First-principles data

| Compound | Space group | Case | Method | Remark | Result | lab value |
|---|---|---|---|---|---|---|
| Ba2CaBi2 | Cmc21 | temperature: 300 | Boltzmann equation in r2SCAN+rVV10 | - | mean phonon thermal conductivity κph at 300 K calculated using r2SCAN with van der Waals corrections 1.05 W/mK; 300 K lattice thermal conductivity (LTC) in the lowest-κ direction from r2SCAN Boltzmann transport calculations 0.89 W/mK; κph anisotropy ratio (max/min, 300 K, r2SCAN-BTE) 1.45; average frequency-normalised phonon linewidth at 300 K (Boltzmann transport, r2SCAN) 1.50 %; wave-like tunneling fraction of the lattice thermal conductivity at 300 K from the Boltzmann transport equation with r2SCAN 6.00 % | - |
| monoclinic In3 N5 Sn1 Zn1 | P2₁, no. 4 | gap: G0W0, wavelength: 193, period: 100, width: 30, height: 150 | Meep, on r2SCAN+rVV10 with the gap of G0W0@r2SCAN | - | WGP extinction ratio at 193 nm 42.2 dB; transmittance of the wire-grid polariser at a wavelength of 193 nm 29 % | - |
| sillenite Bi₁₂GeO₂₀ | - | (110) slab | DFT (r2SCAN) | perhaps lowered by a distortion | surface energy γ 0.81 J/m^2 | - |
| cubic Mg1 Po1 | F4̄3m, no. 216 | (100) slab | r2SCAN+rVV10 | - | surface energy γ 0.47 J/m^2 | - |
| rhombohedral Ag8 Ca1 Na3 | R3m, no. 160 | - | DFT (r2SCAN) | - | rigidity modulus 22 GPa; Young's modulus E 57 GPa | - |
| orthorhombic F5 In1 O1 Zn2 | Pmn2₁, no. 31 | - | r2SCAN+rVV10 | - | rigidity modulus 37 GPa; Young's modulus E 99 GPa | - |
| CdVO3 | P-1 | - | HSE06, on the structure from r2SCAN+U | - | high-frequency dielectric constant ε∞ 5.12 | - |
| orthorhombic Cu1 In1 P4 | F222, no. 22 | - | HSE06 with spin-orbit coupling | - | minimum direct gap minus fundamental gap from HSE06 with spin-orbit coupling 0.66 eV; SOC-induced band gap narrowing (HSE06) 0.01 eV | - |
| tetragonal Al9 Ni1 | P4/mmm, no. 123 | (103) slab, spin-paired calculation | DFT (r2SCAN) | - | work function 4.12 eV | - |
| rhombohedral O3 Sc2 | R3̄c, no. 167 | - | DFT (r2SCAN) | - | E_f -3.83 eV/atom | O3 Sc2 (cubic, Ia-3): formation enthalpy -1909 kJ/mol |
| GaVO4 | P-1 | - | r2SCAN+U | - | E_f -2.23 eV/atom | - |
| IrB | F-43m | - | HSEsol | - | total magnetic moment per atom 0.00 μB per atom | - |
| Cs2ScReB2O9 | C2221 | - | DFT (r2SCAN) | - | E_f -2.50 eV/atom | - |
| tetragonal Ag7 Se1 Tl1 | P4/nmm, no. 129 | - | r2SCAN+rVV10 | - | compression modulus 65 GPa | - |
| α-NF3 | Pnma | (100) surface | r2SCAN+rVV10 | - | surface energy γ 0.09 J/m^2 | - |
| Sr2AuO3 | Cmcm | - | r2SCAN+rVV10 | - | average volume per atom 15.7 Å3/atom | - |
| tetragonal Cu4 O5 W1 | I4̄, no. 82 | - | r2SCAN+rVV10 | - | average volume per atom 13.4 Å3/atom | - |
| trigonal As1 O6 Si1 Y1 | P312, no. 149 | temperature: 300 | Boltzmann equation in PET-MAD, on a structure that the potential relaxed and DFT didn't | - | average lattice thermal conductivity at 300 K from the Boltzmann transport equation with a machine-learned potential 16.05 W/mK; lattice contribution to the thermal conductivity at 300 K, maximum over all directions (Boltzmann transport, machine-learnt potential) 17.05 W/mK; MLIP-BTE phonon thermal conductivity at 300 K, minimised over all directions 14.05 W/mK; MLIP-based Boltzmann-transport lattice thermal conductivity anisotropy (highest/lowest direction) at 300 K 1.21; κL,avg (300 K, isotopically pure, BTE, MLIP) 16.08 W/mK; MLIP-BTE average phonon linewidth normalized by frequency at 300 K 0.91 % | - |
| monoclinic Au1 Cu1 Si1 Te3 | Cc, no. 9 | - | hybrid DFT (HSE06) | - | calculated minimum direct band gap 0.86 eV | - |
| orthorhombic ordered Sn₀.₂₅Ge₀.₇₅O₂ | Cmmm, no. 65 | temperature: 300 | Boltzmann equation in PET-MAD, on a structure that the potential relaxed and DFT didn't | - | proportion of lattice thermal conductivity due to interband phonon tunnelling at 300 K (Boltzmann transport, machine-learned interatomic potential) 1.56 %; relative contribution of four-phonon processes to the scattering of heat-carrying modes at 300 K, from the Boltzmann transport equation with a machine-learned potential 2.8 %; cutoff MFP giving half of the total lattice thermal conductivity at 300 K by the BTE with a machine-learned force field 55.3 nm; lattice contribution to the a-axis thermal conductivity at 300 K (MLFF + BTE) 22.40 W/mK; MLIP-BTE κl ∥ b at 300 K 25.65 W/mK; lattice thermal conductivity along the c axis at 300 K (BTE, MLIP) 35.65 W/mK | - |
| delafossite CuRhO2 | R-3m | gap: HSE06, wavelength: 365, period: 100, width: 30, height: 150 | r2SCAN with the gap of HSE06, with independent particles | - | film RI at 365 nm 3.84; k_film(365 nm) 0.80 | - |
| GdW2O6N | Pa-3 | - | DFT (r2SCAN) | - | compression modulus 56 GPa | - |
| hexagonal Ca3 Ge1 Mg6 Si3 Sn1 | P6₃, no. 173 | (112̄0) slab | DFT (r2SCAN) | - | E_vac − E_VBM 2.59 eV | - |
| ilmenite-type ZnTiO3 | R-3 | - | r2SCANh | - | total magnetic moment per atom 0.00 μB per atom | - |